Computed values

With r²SCAN, we obtain for Th2RuIr3Si4 [P-4m2] a mean Bader charge on thorium atoms of 1.96 e, a mean Bader charge on ruthenium atoms of -0.86 e, a mean Bader charge on iridium atoms of -2.00 e and a mean Bader charge on silicon atoms of 0.74 e.